Calculations on C8H7NO3 in Pc, No. 7 with r2SCAN+rVV10 yield an average QTAIM atomic volume of C of 9.0 Å3, an average QTAIM atomic volume of H of 4.9 Å3, an average QTAIM atomic volume of O of 16.8 Å3 and an average QTAIM atomic volume of N of 13.3 Å3.